DFT results

Calculations on KNaNb2O6 (R3m) with PBE yield a calculated band gap of 2.4 eV.
Calculations on LaScHf2O7 (C2) (-0.8% uniaxial strain along [010]) with PBEsol yield a volume of 15 Å³/atom.
With LDA, we obtain for Mn2CoO3 (Immm) (-1.6% isotropic strain within the (001) plane) a density of states within about 0.2 eV of the Fermi level of 0.598 states/eV per atom, a spin polarisation near the Fermi level of 3.07 % and a largest spin moment on one atom of 4.328 μB.
Calculations on IrPtSi2 (Pmn21) (-2.25% strain applied along the [010] axis) with PET-OMat-S (machine-learned potential) yield an energy relative to the unstrained cell of 9.689 meV/atom and a uniaxial stress, positive in tension of -9.270 GPa.
With PBE, we obtain for HfZr2SnS8 (I-4) a hole mass (harmonic mean over directions) of 0.556 m_e.
Calculations on ordered GaTe0.5S0.5 (R-3m) (fixed Hg2TeS cell) with PBEsol yield a mean distance to the nearest neighbour of 2.830 Å and a mean distance from the Ga site to its 6 nearest neighbours of 2.879 Å.
With LDA, we obtain for alpha-LiH2N (I-4) (+0.75% shear strain between [001] and [110]) a mean electron effective mass of 0.54 m_e.
Calculations on cesium sulfide (Fm-3m) with HSE06 yield a calculated smallest direct gap of 3.340 eV.